| Formula | System | Method | Remark | Result |
|---|---|---|---|---|
| low-density amorphous structure of InGaZnO$_{4}$ at 5.53 grams per cubic centimetre | O atom (bonded to 1 In, 1 Ga and 1 Zn; 2.49 Å from the defect) at an O vacancy holding two H (charge 0; as two H on metals; the missing O was bonded to 1 Ga and 2 Zn; nearest metals Zn at 1.7 Å, Ga at 2.2 Å, Zn at 2.6 Å, Zn at 3.3 Å and Ga at 3.7 Å) | LAK on r²SCAN geometries | such values missed their lab check; a learned potential made the glass; includes a lasting rearrangement of the glass | C_Q (e²qQ/h) of ¹⁷O 5.33 MHz |
| amorphous oxide with a metal composition of In:Ga:Zn = 4:1:1 | O atom (bonded to 3 In and 1 Zn; 3.15 Å from the defect) at an O vacancy (charge +2; the missing O was bonded to 4 In; nearest metals In at 2.3 Å, In at 2.3 Å, In at 2.5 Å, In at 2.6 Å and Ga at 3.7 Å) | LAK on r²SCAN geometries | such values missed their lab check; a learned potential made the glass | C_Q (e²qQ/h) of ¹⁷O 2.53 MHz |
| amorphous oxide with a metal composition of In:Ga:Zn = 2:1:1 | O atom (bonded to 2 In, 1 Ga and 1 Zn; 2.83 Å from the defect) at interstitial H (charge -1; as H on metal; nearest metals In at 1.8 Å, Ga at 2.6 Å, Zn at 2.7 Å, Zn at 2.7 Å and In at 2.7 Å) | HSE06 on r²SCAN geometries | such values missed their lab check; a learned potential made the glass; usually not the lowest form at this charge; includes a lasting rearrangement of the glass | C_Q (e²qQ/h) of ¹⁷O 4.32 MHz |
| amorphous oxide with a metal composition of In:Ga:Zn = 3:1:1 | O atom (bonded to 2 In, 1 Ga and 1 Zn; 3.80 Å from the defect) at interstitial H (charge -1; as H on metal; nearest metals In at 1.7 Å, In at 2.1 Å, In at 3.1 Å, In at 3.5 Å and Ga at 4.0 Å) | HSE06 on r²SCAN geometries | such values missed their lab check; a learned potential made the glass; usually not the lowest form at this charge; includes a lasting rearrangement of the glass | C_Q (e²qQ/h) of ¹⁷O -2.69 MHz |
| amorphous oxide with a metal composition of In:Ga:Zn = 1:3:6 | O atom (bonded to 2 In and 2 Zn at 1.99 to 2.28 Å), non-defective cell, melt-quench realization 2 | r²SCAN with semicore states | such values missed their lab check; a learned potential made the glass | C_Q (e²qQ/h) of ¹⁷O 1.60 MHz |
| amorphous In-Ga-O with In:Ga = 3:1 | O atom (bonded to 3 In; 2.93 Å from the defect) at an O vacancy holding one H (charge +1; as H on metal; the missing O was bonded to 4 In; nearest metals In at 2.0 Å, In at 2.4 Å, In at 2.5 Å, In at 2.6 Å and In at 3.2 Å) | r2SCAN | such values missed their lab check; a learned potential made the glass | C_Q (e²qQ/h) of ¹⁷O 5.40 MHz; asymmetry η$_{Q}$ of the quadrupole coupling tensor 0.27 |
| amorphous oxide with a metal composition of In:Ga:Zn = 10:1:1 | O atom (bonded to 3 In; 2.78 Å from the defect) at an O vacancy (charge +2; the missing O was bonded to 4 In; nearest metals In at 2.1 Å, In at 2.3 Å, In at 2.7 Å, In at 2.9 Å and In at 3.2 Å) | LAK on r²SCAN geometries | such values missed their lab check; a learned potential made the glass | C_Q (e²qQ/h) of ¹⁷O 5.20 MHz |
| amorphous In-Zn-O with In:Zn = 2:1 | O atom (bonded to 3 In and 1 Zn at 2.09 to 2.22 Å), non-defective cell, melt-quench realization 2 | LAK on r²SCAN geometries | such values missed their lab check; a learned potential made the glass | C_Q (e²qQ/h) of ¹⁷O 1.16 MHz |